DFT results

[r2SCAN] NaPb3PmO5 (P21/m) (remark: 4f levels left out): computed smallest direct gap = 2.59 eV
[r2SCAN] nickel(II) metavanadate (No. 14): computed smallest direct gap = 1.56 eV
[r2SCAN+rVV10] Sn2GeAs4 (No. 12), no spin: computed smallest direct gap = 0.66 eV
[HSE06] iron gallium oxide Fe3GaO6 (No. 143): computed smallest direct gap = 3.51 eV, calculated density = 5.56 g/cm^3, ΔE vs. competing phases = 21 meV atom⁻¹
[r2SCAN] lanthanum aluminium oxide (No. 140): computed smallest direct gap = 4.16 eV [lab value: LaAlO3 (perovskite, R-3c): band gap 5.6 eV]
[HSE06] BaReO3 (P63/mmc): computed smallest direct gap = 2.52 eV, calculated density = 9.11 g/cm^3, ΔE vs. competing phases = 28 meV atom⁻¹
[HSE06] Li6Ni3Fe5CrO15 (No. 2): computed smallest direct gap = 3.20 eV, calculated density = 4.88 g/cm^3, ΔE vs. competing phases = 36 meV atom⁻¹
[HSE06] tephroite (dimanganese silicate): computed smallest direct gap = 3.80 eV